Relaxed structures from a DFT study of C on O's site next to interstitial H in In2O3 (Ia-3)

They can include metastable forms and reference structures, such as a clean host or a free molecule. Learned potentials proposed many of the starting structures, and made any amorphous part.

A periodic cell (CHIn64O95, net moment 1 μB), relaxed in HSE06:
161
Lattice="0 -10.157 -10.157 0 -10.157 10.157 -10.157 0 10.157" pbc="T T T"
In -2.195 -10.148 -7.617
In -0.003 -7.616 -7.287
O -0.971 -11.578 -6.431
O -1.42 -8.813 -6.041
In -2.53 -12.354 -5.08
In -5.061 -10.159 -5.089
In -0.006 -5.095 -5.084
O -1.418 -13.897 -4.107
O -3.662 -8.812 -4.103
O -4.099 -11.583 -3.737
O -1.34 -11.126 -3.663
O -0.978 -6.506 -3.732
In -2.185 -15.236 -2.533
In -2.882 -10.157 -2.541
In -2.203 -5.091 -2.538
In -5.062 -12.71 -2.197
In -0.001 -7.62 -2.197
O -3.731 -14.27 -1.418
O -6.407 -11.148 -1.439
O -1.347 -9.187 -1.419
O -0.982 -13.793 -1.346
O -4.113 -8.735 -1.341
O -0.98 -3.678 -1.345
O -1.417 -16.568 -0.958
O -3.652 -11.499 -0.971
O -1.423 -6.429 -0.968
H -7.718 -9.456 -0.649
In -0.009 -15.199 0.002
In -2.543 -13.035 0.005
In -7.617 -12.377 -0.005
In -5.058 -10.161 0.011
In -2.535 -7.962 0.005
In -0.001 -5.087 0.002
In -2.535 -2.883 -0.009
O -3.662 -16.579 0.971
O -1.418 -11.495 0.969
O -6.44 -8.805 1.014
O -3.652 -6.416 0.978
O -1.416 -1.345 0.957
O -4.112 -13.817 1.343
O -6.043 -11.586 1.328
O -4.093 -3.646 1.346
O -1.005 -18.888 1.355
O -1.352 -14.249 1.428
O -8.803 -11.173 1.427
O -3.709 -9.184 1.423
O -0.96 -8.735 1.351
O -6.411 -6.013 1.429
O -1.341 -4.106 1.422
In -0.001 -12.685 2.195
In -5.062 -7.618 2.208
In -2.888 -15.236 2.539
In -7.272 -10.154 2.528
In -2.19 -10.159 2.54
In -2.874 -5.076 2.545
In -5.082 -12.697 2.879
In -5.073 -2.536 2.882
O -8.814 -9.184 3.643
O -4.113 -16.658 3.734
O -1.352 -16.21 3.657
O -6.424 -14.268 3.658
O -9.186 -13.825 3.732
O -0.981 -11.579 3.733
O -3.738 -11.127 3.655
O -4.098 -6.496 3.74
O -1.338 -6.049 3.668
O -6.415 -4.115 3.653
O -3.727 -0.972 3.654
O -6.046 -8.729 3.751
O -3.664 -13.893 4.106
O -6.5 -11.499 4.096
O -1.42 -8.811 4.117
O -8.738 -6.427 4.112
O -3.655 -3.733 4.109
In -2.544 -17.433 5.077
In -10.149 -15.238 5.087
In -5.081 -15.238 5.077
In -7.619 -13.033 5.067
In -2.55 -12.355 5.076
In -10.154 -10.153 5.071
In -5.082 -10.153 5.075
In -0.028 -10.159 5.08
In -7.617 -7.962 5.076
In -2.532 -7.27 5.092
In -5.069 -5.081 5.083
In -7.609 -2.918 5.055
O -1.432 -13.906 6.039
O -8.734 -11.492 6.042
O -3.661 -8.809 6.046
O -6.492 -6.422 6.047
O -6.501 -16.588 6.057
O -6.044 -13.807 6.416
O -4.113 -11.572 6.419
O -9.186 -8.733 6.418
O -0.949 -6.512 6.435
O -6.048 -3.66 6.42
O -6.418 -19.369 6.482
O -3.74 -16.21 6.497
O -8.807 -14.244 6.483
O -1.348 -11.141 6.501
O -6.424 -9.186 6.5
O -3.724 -6.048 6.505
O -8.811 -4.132 6.484
In -5.085 -17.775 7.282
In -10.154 -12.69 7.27
In -0.018 -12.742 7.252
In -5.082 -7.619 7.273
In -7.266 -15.204 7.61
In -7.964 -10.152 7.615
In -2.893 -10.15 7.612
In -7.274 -5.085 7.617
In -10.139 -17.757 8.002
In -5.08 -12.684 7.962
O -8.835 -16.114 8.714
O -3.729 -14.252 8.728
O -6.424 -11.115 8.737
O -1.374 -9.162 8.713
O -8.816 -6.052 8.736
O -6.016 -16.596 8.803
O -9.185 -11.571 8.811
O -4.125 -8.732 8.816
O -6.053 -6.503 8.813
O -9.159 -1.503 8.755
O -6.49 -13.868 9.192
O -3.657 -11.495 9.186
O -8.739 -8.811 9.183
O -6.492 -3.747 9.181
C -8.625 -19.012 9.378
In -0.037 -10.194 10.137
In -7.582 -17.298 10.177
In -5.055 -15.209 10.158
In -7.616 -12.336 10.159
In -10.156 -10.152 10.157
In -5.084 -10.152 10.159
In -2.549 -7.96 10.154
In -7.62 -7.275 10.158
In -5.079 -5.084 10.157
O -8.736 -13.863 11.131
O -6.511 -8.814 11.134
O -8.733 -3.759 11.124
O -9.206 -16.589 11.526
O -6.049 -11.574 11.506
O -9.186 -6.508 11.507
O -8.814 -11.11 11.586
O -3.748 -9.19 11.58
O -6.423 -6.052 11.578
In -5.083 -7.619 12.351
In -10.149 -2.549 12.354
In -7.974 -15.219 12.705
In -7.274 -10.157 12.708
In -7.962 -5.087 12.698
In -10.153 -7.619 13.049
O -9.197 -13.819 13.889
O -8.815 -9.19 13.851
O -6.05 -8.738 13.892
O -6.492 -11.508 14.27
O -8.733 -6.432 14.277
In -7.612 -7.968 15.247
O -8.765 -11.548 16.128
O -9.167 -8.781 16.649
In -7.936 -10.313 17.642

A periodic cell (CHIn64O95, charge +2, net moment 1 μB), relaxed in HSE06:
161
Lattice="0 -10.157 -10.157 0 -10.157 10.157 -10.157 0 10.157" pbc="T T T"
In -2.179 -10.158 -7.627
In -0.02 -7.605 -7.251
O -0.97 -11.584 -6.427
O -1.428 -8.814 -6.044
In -2.532 -12.346 -5.09
In -0.01 -10.157 -5.072
In -0.018 -5.081 -5.064
O -1.416 -13.885 -4.114
O -3.661 -8.812 -4.097
O -4.099 -11.588 -3.752
O -1.338 -11.126 -3.661
O -0.979 -6.503 -3.73
In -2.22 -15.197 -2.562
In -2.878 -10.159 -2.562
In -2.195 -5.08 -2.535
In -0.102 -17.714 -2.274
In -5.045 -12.753 -2.228
In -0.004 -7.624 -2.197
O -6.376 -11.219 -1.458
O -3.74 -14.275 -1.411
O -0.993 -13.791 -1.35
O -1.369 -9.179 -1.418
H -7.509 -8.873 -1.27
O -4.155 -8.753 -1.328
O -0.951 -3.658 -1.336
O -1.45 -16.552 -0.994
O -3.619 -11.521 -1.004
O -1.435 -6.42 -0.968
C -7.983 -9.026 -0.273
In -0.083 -15.176 0.004
In -2.554 -13.039 0.017
In -7.604 -12.412 0.001
In -5.025 -10.264 -0.036
In -0.018 -10.154 -0.003
In -2.561 -7.956 -0.017
In -5.021 -5.037 -0.009
In -2.507 -2.851 -0.01
In -10.059 -10.131 0.062
O -6.973 -9.161 0.628
O -3.647 -16.58 0.979
O -1.445 -11.482 0.977
O -3.651 -6.406 0.986
O -1.377 -1.316 0.951
O -4.124 -13.822 1.34
O -6.038 -11.571 1.349
O -4.09 -3.641 1.34
O -0.949 -18.869 1.355
O -1.367 -14.232 1.441
O -3.859 -9.17 1.409
O -1.038 -8.735 1.356
O -1.339 -4.099 1.409
O -8.8 -11.248 1.471
O -6.399 -6.113 1.489
In -0.011 -12.669 2.204
In -0.01 -2.576 2.204
In -4.991 -7.561 2.267
In -2.896 -15.239 2.549
In -2.22 -10.152 2.539
In -2.858 -5.037 2.549
In -7.334 -10.283 2.622
In -5.072 -12.72 2.89
In -0.008 -7.623 2.888
In -5.076 -2.527 2.873
O -3.744 -11.119 3.645
O -6.084 -8.768 3.585
O -1.34 -6.042 3.643
O -6.416 -4.119 3.635
O -3.726 -0.968 3.636
O -4.113 -16.663 3.744
O -1.354 -16.198 3.668
O -6.422 -14.281 3.667
O -9.174 -13.829 3.733
O -0.993 -11.567 3.743
O -8.825 -9.194 3.658
O -4.083 -6.471 3.767
O -3.658 -13.891 4.113
O -6.478 -11.528 4.137
O -1.425 -8.807 4.12
O -8.749 -6.427 4.108
O -3.663 -3.726 4.105
In -7.612 -2.924 5.047
In -5.048 0 5.046
In -2.545 -17.432 5.086
In -5.071 -15.243 5.082
In -7.62 -13.057 5.086
In -2.543 -12.353 5.083
In -5.062 -10.16 5.07
In -0.03 -10.154 5.089
In -7.626 -7.965 5.064
In -2.543 -7.262 5.074
In -5.075 -5.066 5.09
In 0 -5.061 5.056
O -8.732 -11.504 6.041
O -3.652 -8.81 6.037
O -6.492 -6.436 6.025
O -6.496 -16.598 6.076
O -1.43 -13.888 6.059
O -6.036 -13.811 6.423
O -4.089 -11.567 6.421
O -6.417 -9.19 6.443
O -9.181 -8.737 6.421
O -0.992 -6.477 6.373
O -6.062 -3.672 6.409
O -6.403 -19.378 6.472
O -3.745 -16.211 6.518
O -8.817 -14.268 6.506
O -1.332 -11.117 6.52
O -3.739 -6.043 6.502
O -8.813 -4.121 6.497
In -5.08 -17.778 7.282
In -10.154 -12.683 7.271
In -0.013 -12.719 7.278
In -5.069 -7.625 7.266
In -7.257 -15.205 7.583
In -7.959 -10.157 7.607
In -2.851 -10.148 7.63
In -7.282 -5.11 7.613
In -5.069 -12.676 7.957
O -8.883 -16.232 8.668
O -3.717 -14.234 8.73
O -6.411 -11.118 8.724
O -8.817 -6.071 8.737
O -6.05 -16.601 8.837
O -9.186 -11.575 8.816
O -1.213 -9.156 8.759
O -4.044 -8.735 8.801
O -6.05 -6.534 8.803
O -9.131 -1.386 8.774
O -6.505 -13.901 9.2
O -3.639 -11.482 9.184
O -8.751 -8.827 9.186
O -6.496 -3.776 9.174
In -7.677 -17.018 10.189
In -7.62 -12.336 10.156
In -5.067 -10.153 10.158
In -2.519 -7.955 10.175
In -7.62 -7.296 10.156
In -10.151 -5.103 10.159
In -5.084 -5.106 10.156
O -8.737 -13.889 11.113
O -6.494 -8.827 11.127
O -8.727 -3.785 11.121
O -9.254 -16.541 11.529
O -6.057 -11.577 11.495
O -9.188 -6.534 11.509
O -8.83 -11.111 11.591
O -3.72 -9.185 11.571
O -6.421 -6.071 11.575
In -5.075 -7.626 12.353
In -7.998 -15.198 12.744
In -7.279 -10.158 12.707
In -7.953 -5.107 12.698
O -9.21 -13.809 13.895
O -8.822 -9.191 13.881
O -6.056 -8.739 13.888
O -6.496 -11.51 14.269
O -8.739 -6.439 14.288
In -7.61 -7.968 15.252
O -8.778 -11.563 16.118
O -9.126 -8.795 16.765
In -7.858 -10.398 17.588

A periodic cell (CHIn64O95, charge +3), relaxed in HSE06:
161
Lattice="0 -10.157 -10.157 0 -10.157 10.157 -10.157 0 10.157" pbc="T T T"
In -2.199 -10.163 -7.624
In -0.015 -7.632 -7.283
O -0.989 -11.586 -6.436
O -1.437 -8.818 -6.056
In -2.558 -12.376 -5.098
In -0.024 -10.162 -5.098
O -1.315 -13.836 -4.163
O -3.661 -8.797 -4.105
O -4.175 -11.55 -3.752
O -1.381 -11.133 -3.679
O -0.957 -6.488 -3.74
In -2.874 -10.141 -2.57
In -1.907 -15.129 -2.529
In -2.195 -5.076 -2.543
In -5.148 -12.517 -2.196
In -0.034 -7.639 -2.203
O -6.455 -11.093 -1.405
O -1.358 -9.208 -1.412
O -0.957 -3.66 -1.357
O -0.99 -13.714 -1.275
O -4.115 -8.808 -1.348
O -3.65 -11.661 -1.001
O -1.446 -6.433 -0.982
O -1.379 -16.54 -0.929
In -0.015 -20.299 0.003
In -7.639 -12.341 0.005
In -5.083 -10.15 0.028
In -2.541 -7.968 0.002
In -5.068 -5.075 -0.001
In -0.026 -5.084 -0.001
In -2.539 -2.88 -0.01
In -2.453 -12.96 0.119
O -3.71 -16.563 0.931
O -1.401 -11.444 1.012
O -6.504 -8.818 0.974
O -3.66 -6.437 0.987
O -1.42 -1.34 0.957
O -4.109 -13.833 1.187
O -0.991 -18.882 1.333
O -6.038 -11.601 1.317
O -0.972 -8.725 1.349
O -1.338 -14.246 1.449
O -8.813 -11.127 1.415
O -3.732 -9.206 1.413
O -1.33 -4.099 1.416
O -4.103 -3.667 1.35
O -6.403 -6.033 1.462
In -5.078 -7.642 2.183
In 0 -2.527 2.183
In -2.872 -15.269 2.524
In -7.286 -10.158 2.542
In -2.858 -5.085 2.523
In -2.189 -10.132 2.563
In -5.072 -12.693 2.865
In -5.059 -2.536 2.884
O -1.338 -16.217 3.645
O -6.398 -14.258 3.622
O -3.724 -11.14 3.634
O -8.832 -9.19 3.646
O -4.102 -16.662 3.712
O -9.166 -13.793 3.715
O -0.953 -11.567 3.748
O -6.06 -8.727 3.738
O -1.347 -6.054 3.672
O -3.745 -0.981 3.667
O -4.07 -6.567 3.751
O -6.487 -4.074 3.772
O -3.636 -13.892 4.035
O -6.492 -11.498 4.081
O -1.416 -8.817 4.111
O -8.741 -6.419 4.111
O -3.687 -3.785 4.1
In -5.163 -5.22 4.909
In -10.127 -15.22 5.044
In -5.066 -10.17 5.048
In -5.082 -20.278 5.067
In -2.538 -17.427 5.071
In -5.075 -15.236 5.059
In -7.597 -13.032 5.071
In -2.519 -12.363 5.067
In -0.02 -10.126 5.097
In -7.663 -7.99 5.067
In -2.509 -7.318 5.079
In -10.15 -5.109 5.08
O -6.489 -16.576 6.048
O -1.341 -13.889 6.041
O -8.736 -11.49 6.024
O -3.679 -8.803 6.05
O -6.57 -6.418 6.069
O -6.037 -13.813 6.401
O -4.097 -11.584 6.399
O -9.212 -8.753 6.423
O -1.01 -6.482 6.423
O -6.434 -19.339 6.508
O -3.725 -16.196 6.48
O -8.805 -14.261 6.503
O -1.347 -11.128 6.506
O -6.466 -9.236 6.464
O -8.58 -4.018 6.481
O -3.952 -6.18 6.574
O -4.94 -4.158 6.832
In -10.121 -12.642 7.244
In -5.077 -17.771 7.277
In -5.215 -7.779 7.329
C -4.028 -5.054 7.415
In -7.261 -15.231 7.612
In -7.984 -10.18 7.618
In -2.885 -10.166 7.616
In -7.313 -5.191 7.676
In -5.074 -12.698 7.949
In -10.156 -17.763 7.987
H -4.464 -5.417 8.349
O -8.813 -16.181 8.741
O -3.726 -14.263 8.735
O -6.425 -11.127 8.735
O -1.359 -9.158 8.73
O -8.865 -6.069 8.746
O -6.038 -16.667 8.828
O -9.191 -11.583 8.819
O -4.127 -8.758 8.826
O -9.175 -1.401 8.81
O -6.137 -6.569 8.89
O -6.396 -3.736 9.105
O -8.745 -18.954 9.201
O -6.491 -13.896 9.18
O -3.66 -11.505 9.177
O -8.758 -8.828 9.176
In -2.55 -7.952 10.144
In -7.606 -17.424 10.159
In -10.119 -15.234 10.206
In -7.605 -12.36 10.152
In -5.078 -10.187 10.171
In -10.146 -10.141 10.165
In -7.7 -7.343 10.22
In -5.278 -5.135 10.342
O -6.507 -8.84 11.14
O -8.699 -3.751 11.089
O -8.726 -13.886 11.155
O -9.169 -16.669 11.51
O -6.054 -11.595 11.52
O -9.219 -6.489 11.508
O -8.807 -11.13 11.576
O -3.736 -9.187 11.577
O -6.494 -6.127 11.674
In -10.146 -12.662 12.358
In -5.071 -7.671 12.375
In -7.973 -15.262 12.698
In -7.284 -10.152 12.696
In -7.996 -5.065 12.72
In -10.155 -7.619 13.044
O -8.815 -9.181 13.826
O -9.25 -13.843 13.868
O -6.061 -8.747 13.903
O -6.506 -11.508 14.275
O -8.742 -6.419 14.269
In -7.806 -12.924 15.073
In -7.621 -7.95 15.244
O -8.762 -11.457 16.212
O -9.208 -8.696 16.585
In -10.151 -12.673 17.447
In -7.993 -10.1 17.781

A periodic cell (CHIn64O95, charge +2, net moment 1 μB), relaxed in HSE06:
161
Lattice="0 -10.157 -10.157 0 -10.157 10.157 -10.157 0 10.157" pbc="T T T"
In -2.199 -10.164 -7.626
In -0.014 -7.632 -7.285
O -0.988 -11.588 -6.436
O -1.437 -8.82 -6.059
In -2.558 -12.378 -5.1
In -0.023 -10.163 -5.1
O -1.312 -13.836 -4.167
O -3.66 -8.8 -4.107
O -4.17 -11.551 -3.759
O -1.377 -11.133 -3.68
O -0.959 -6.491 -3.742
In -2.873 -10.144 -2.57
In -1.897 -15.13 -2.529
In -2.196 -5.077 -2.544
In -5.151 -12.519 -2.204
In -0.034 -7.641 -2.205
O -6.455 -11.09 -1.406
O -1.356 -9.209 -1.414
O -0.959 -3.661 -1.356
O -0.986 -13.713 -1.276
O -4.112 -8.804 -1.348
O -3.652 -11.658 -1.007
O -1.447 -6.434 -0.983
O -1.374 -16.542 -0.93
In -7.639 -12.344 0.001
In -5.082 -10.152 0.025
In -2.541 -7.969 0.001
In -5.068 -5.076 -0.001
In -0.026 -5.086 -0.002
In -2.539 -2.881 -0.011
In -2.455 -12.961 0.115
O -3.707 -16.564 0.931
O -1.402 -11.445 1.01
O -6.503 -8.819 0.973
O -3.658 -6.436 0.987
O -1.421 -1.341 0.956
O -4.108 -13.832 1.19
O -0.989 -18.883 1.33
O -6.04 -11.602 1.315
O -0.972 -8.725 1.347
O -4.102 -3.667 1.348
O -1.335 -14.246 1.447
O -8.815 -11.129 1.414
O -3.733 -9.207 1.412
O -1.329 -4.101 1.417
O -6.4 -6.034 1.461
In -5.078 -7.643 2.183
In 0.001 -2.528 2.182
In -2.869 -15.269 2.523
In -7.285 -10.16 2.539
In -2.856 -5.087 2.522
In -2.19 -10.134 2.561
In -5.071 -12.696 2.862
In -5.059 -2.538 2.882
O -1.336 -16.218 3.644
O -6.398 -14.261 3.622
O -3.725 -11.142 3.633
O -8.832 -9.191 3.643
O -4.101 -16.664 3.712
O -9.165 -13.794 3.714
O -0.954 -11.568 3.748
O -6.06 -8.728 3.737
O -1.344 -6.057 3.671
O -3.744 -0.982 3.661
O -4.069 -6.57 3.751
O -6.484 -4.074 3.77
O -3.635 -13.895 4.037
O -6.492 -11.5 4.079
O -1.417 -8.819 4.11
O -8.74 -6.421 4.108
O -3.684 -3.788 4.096
In -5.162 -5.22 4.909
In -10.125 -15.222 5.042
In -5.066 -10.173 5.047
In -5.081 -20.279 5.063
In -2.537 -17.429 5.07
In -5.073 -15.238 5.058
In -7.596 -13.034 5.07
In -2.52 -12.366 5.066
In -0.019 -10.128 5.095
In -7.662 -7.99 5.064
In -2.509 -7.321 5.08
In -10.149 -5.108 5.081
O -6.49 -16.576 6.047
O -1.345 -13.891 6.042
O -8.733 -11.49 6.022
O -3.679 -8.809 6.049
O -6.571 -6.416 6.068
O -6.037 -13.814 6.4
O -4.097 -11.587 6.398
O -9.211 -8.753 6.42
O -1.005 -6.484 6.42
O -6.432 -19.338 6.506
O -3.727 -16.198 6.48
O -8.805 -14.262 6.502
O -1.346 -11.13 6.505
O -6.466 -9.238 6.462
O -8.592 -4.024 6.479
O -3.95 -6.194 6.568
O -4.915 -4.163 6.829
In -10.119 -12.642 7.243
In -5.076 -17.772 7.276
In -5.218 -7.781 7.33
C -4.011 -5.067 7.409
In -7.261 -15.232 7.611
In -7.983 -10.18 7.616
In -2.884 -10.168 7.614
In -7.317 -5.191 7.675
In -5.073 -12.699 7.947
In -10.153 -17.765 7.985
H -4.442 -5.422 8.349
O -8.811 -16.182 8.739
O -3.727 -14.265 8.733
O -6.424 -11.128 8.732
O -1.358 -9.159 8.728
O -8.868 -6.073 8.745
O -6.037 -16.668 8.827
O -9.189 -11.584 8.818
O -4.125 -8.759 8.826
O -9.178 -1.402 8.809
O -6.139 -6.574 8.887
O -6.401 -3.738 9.097
O -8.743 -18.955 9.199
O -6.492 -13.898 9.178
O -3.659 -11.506 9.176
O -8.757 -8.831 9.174
In -2.549 -7.952 10.143
In -7.604 -17.426 10.158
In -10.116 -15.234 10.206
In -7.604 -12.361 10.151
In -5.076 -10.188 10.17
In -10.146 -10.142 10.164
In -0.014 -10.144 10.157
In -7.699 -7.345 10.218
In -5.276 -5.133 10.338
O -6.506 -8.843 11.138
O -8.7 -3.754 11.088
O -8.722 -13.887 11.153
O -9.166 -16.67 11.508
O -6.054 -11.598 11.516
O -9.218 -6.492 11.507
O -8.808 -11.13 11.574
O -3.735 -9.188 11.575
O -6.491 -6.129 11.673
In -10.145 -12.664 12.358
In -5.069 -7.671 12.373
In -7.97 -15.261 12.697
In -7.284 -10.154 12.694
In -7.993 -5.066 12.717
In -10.155 -7.62 13.042
O -8.815 -9.182 13.823
O -9.247 -13.842 13.867
O -6.061 -8.745 13.901
O -6.505 -11.506 14.271
O -8.74 -6.419 14.267
In -7.801 -12.925 15.077
In -7.62 -7.95 15.242
O -8.761 -11.456 16.211
O -9.206 -8.696 16.583
In -10.151 -12.676 17.447
In -7.991 -10.102 17.778

A periodic cell (CHIn64O95, charge +3), relaxed in HSE06:
161
Lattice="0 -10.157 -10.157 0 -10.157 10.157 -10.157 0 10.157" pbc="T T T"
In -2.195 -10.149 -7.605
In -0.021 -7.619 -7.257
O -0.969 -11.584 -6.42
O -1.426 -8.817 -6.039
In -2.528 -12.353 -5.083
In -0.014 -10.162 -5.058
O -1.407 -13.891 -4.11
O -3.649 -8.813 -4.104
O -4.102 -11.581 -3.748
O -1.332 -11.139 -3.654
O -0.969 -6.505 -3.737
In -2.217 -15.201 -2.561
In -2.859 -10.154 -2.576
In -2.178 -5.081 -2.546
In -0.126 -17.746 -2.293
In -5.043 -12.74 -2.225
O -3.735 -14.273 -1.411
O -6.389 -11.13 -1.419
O -1.359 -9.178 -1.421
O -0.972 -13.821 -1.346
O -4.14 -8.755 -1.328
O -0.937 -3.643 -1.336
O -1.437 -16.572 -0.996
O -3.598 -11.536 -1.023
O -1.423 -6.411 -0.977
C -8.181 -9.108 -0.285
In -0.086 -15.216 0.013
In -2.537 -13.055 0.009
In -7.614 -12.389 0.006
In -4.944 -10.279 -0.046
In -0.008 -10.163 -0.007
In -2.534 -7.947 -0.021
In -4.955 -5.026 -0.008
In -2.505 -2.86 -0.017
In -0.027 -0.052 0.052
O -7.288 -8.943 0.578
O -3.648 -16.565 0.974
O -1.444 -11.492 0.969
O -3.617 -6.406 0.998
O -1.417 -1.34 0.982
O -4.137 -13.787 1.331
O -6.057 -11.443 1.346
O -4.066 -3.635 1.345
O -0.969 -18.877 1.352
O -1.362 -14.249 1.437
O -3.852 -9.163 1.402
O -1.028 -8.744 1.353
O -1.324 -4.102 1.408
O -8.815 -11.241 1.472
O -6.329 -6.072 1.542
In -0.01 -12.682 2.198
In -0.009 -2.587 2.225
In -4.946 -7.557 2.297
In -2.9 -15.236 2.547
In -2.206 -10.158 2.536
In -2.835 -5.029 2.563
In -7.371 -10.299 2.677
In -5.07 -12.697 2.884
In -0.001 -7.623 2.883
In -5.073 -2.529 2.875
O -3.745 -11.109 3.636
O -6.099 -8.766 3.559
O -1.326 -6.045 3.648
O -6.409 -4.117 3.65
O -3.726 -0.975 3.642
O -4.109 -16.662 3.739
O -1.345 -16.203 3.651
O -6.413 -14.269 3.657
O -9.165 -13.834 3.743
O -0.993 -11.575 3.735
O -8.836 -9.193 3.677
O -4.064 -6.463 3.785
O -3.654 -13.884 4.1
O -6.473 -11.536 4.143
O -1.424 -8.808 4.113
O -8.751 -6.432 4.098
O -3.658 -3.725 4.111
In -7.606 -2.928 5.043
In -2.536 -17.427 5.078
In -5.059 -15.239 5.07
In -0.018 -15.24 5.087
In -7.615 -13.067 5.092
In -2.541 -12.354 5.077
In -5.058 -10.154 5.067
In -0.035 -10.157 5.075
In -7.629 -7.958 5.074
In -2.534 -7.266 5.079
In -5.066 -5.06 5.103
O -8.727 -11.515 6.043
O -3.655 -8.808 6.034
O -6.492 -6.429 6.025
O -6.479 -16.604 6.074
O -1.427 -13.89 6.052
O -6.028 -13.816 6.419
O -4.092 -11.57 6.409
O -6.416 -9.189 6.437
O -9.177 -8.743 6.425
O -0.989 -6.481 6.373
O -6.06 -3.662 6.42
O -6.393 -19.372 6.461
O -3.734 -16.208 6.511
O -8.811 -14.287 6.519
O -1.332 -11.118 6.513
O -3.735 -6.045 6.51
O -8.81 -4.119 6.491
In -5.055 -17.786 7.264
In -10.146 -12.696 7.276
In -0.012 -12.718 7.264
In -5.072 -7.619 7.269
In -7.238 -15.22 7.558
In -7.954 -10.166 7.608
In -2.87 -10.154 7.617
In -7.281 -5.098 7.615
In -5.065 -12.68 7.95
In -10.149 -7.623 7.958
O -8.84 -16.332 8.664
O -3.701 -14.229 8.715
O -6.411 -11.144 8.721
O -1.248 -9.171 8.747
O -8.81 -6.066 8.736
O -5.993 -16.615 8.841
O -9.179 -11.589 8.818
O -4.063 -8.738 8.8
O -6.05 -6.51 8.802
O -9.117 -1.359 8.758
H -7.815 -18.874 8.871
O -6.503 -13.948 9.207
O -3.638 -11.486 9.179
O -8.743 -8.832 9.184
O -6.487 -3.727 9.175
In -7.567 -16.841 10.202
In -7.617 -12.363 10.154
In -5.072 -10.162 10.158
In -2.541 -7.955 10.174
In -7.616 -7.297 10.154
In -10.138 -5.096 10.157
In -5.086 -5.093 10.155
O -8.724 -13.941 11.105
O -6.497 -8.833 11.124
O -8.714 -3.773 11.125
O -9.2 -16.604 11.498
O -6.057 -11.592 11.491
O -9.182 -6.53 11.507
O -8.827 -11.14 11.587
O -3.729 -9.184 11.573
O -6.416 -6.067 11.57
In -5.079 -7.624 12.348
In -7.28 -10.167 12.7
In -7.945 -5.107 12.697
In -7.99 -15.201 12.772
O -9.21 -13.813 13.89
O -8.82 -9.194 13.873
O -6.054 -8.74 13.883
O -6.495 -11.508 14.268
O -8.728 -6.439 14.287
In -5.042 -10.156 15.192
In -7.602 -7.967 15.237
In -10.149 -5.068 15.216
O -8.782 -11.573 16.099
O -9.123 -8.811 16.759
In -7.838 -10.41 17.528
